Calculated properties

- Cs6Tl2YTe4F23 in C2/m, (100) surface: band alignment in G0W0 (on r²SCAN's bands) G₀W₀ ionization energy (IE) of the lowest-energy facet 7.13 eV, E_vac − E_CBM (G_0W_0) 1.74 eV
- Rb4Y2CdHfO8 in Cmce, (001) surface: band alignment in G0W0 (on r²SCAN's bands) G₀W₀ ionization energy (IE) of the lowest-energy facet 2.33 eV, E_vac − E_CBM (G_0W_0) -2.67 eV
- Sr2CO4(111) in No. 62: band alignment in G0W0 (on r²SCAN's bands) (remark: about 0.4 eV less on a face of like energy) G₀W₀ ionization energy (IE) of the lowest-energy facet 7.00 eV, electron affinity χ of the lowest-energy surface from G_0W_0 -1.48 eV
- LiKO(001) in No. 129: band alignment in G0W0 (on r²SCAN's bands) G₀W₀ ionization energy (IE) of the lowest-energy facet 3.09 eV, E_vac − E_CBM (G_0W_0) -3.01 eV
- AlSm3O6(112) in No. 14: band alignment in G0W0 (on r²SCAN's bands) (remark: about 0.5 eV more on a face of like energy; 4f levels left out) G₀W₀ ionization energy (IE) of the lowest-energy facet 7.24 eV, electron affinity χ of the lowest-energy surface from G_0W_0 0.49 eV
- LaAcO4(11-2) in No. 12: band alignment in G0W0 (on r²SCAN's bands) G₀W₀ ionization energy (IE) of the lowest-energy facet 6.59 eV, E_vac − E_CBM (G_0W_0) 0.63 eV
- orthorhombic MgSiN2 in Pna21, (100) surface: band alignment in G0W0 (on r²SCAN's bands) G₀W₀ ionization energy (IE) of the lowest-energy facet 7.05 eV, electron affinity χ of the lowest-energy surface from G_0W_0 0.73 eV
- GaBiS3(0001) in No. 164: band alignment in G0W0 (on r²SCAN's bands) (remark: about 1.1 eV more on a face of like energy) G₀W₀ ionization energy (IE) of the lowest-energy facet 5.81 eV, E_vac − E_CBM (G_0W_0) 4.61 eV